Simulation summary

* MgZnO2 (Pmc21) with Ce on 6.25% of the Mg sites (1.3×10²¹ cm⁻³), ordered alloy, periodic array of neutral dopants, at the undoped r2SCAN lattice, site symmetry m: r²SCAN (remark: not checked against measurements) mean bond distance between the cerium atom and its first neighbours 2.239 Å, distance from Ce to its closest neighboring atom 2.227 Å, maximum Ce–ligand bond length 2.272 Å, Ce off-center displacement 0.07 Å, total moment μ<sub>tot</sub> per dopant 1.02 μ_B, mean nearest-neighbour distance at the substitution site in the pristine host 1.964 Å